Calculated properties

crystal	theory	remark	result
Si diffusion along the Σ5(310)[001] STGB in fcc Cu	RPBE	the same calculation in r2SCAN missed its lab check	energy of the substitutional Si above the most stable state of Si there 0.00 eV; energy of the pair of substitutional Si and a vacancy on Cu sites above the most stable state of Si there 0.42 eV; energy of the Si interstitial or interstitialcy above the most stable state of Si there 0.12 eV
Si diffusion in bulk bcc Mo	RPBE	the same calculation in r2SCAN missed its lab check	energy of the substitutional Si above the most stable state of Si there 0.00 eV; energy of the pair of substitutional Si and a vacancy on Mo sites above the most stable state of Si there 2.60 eV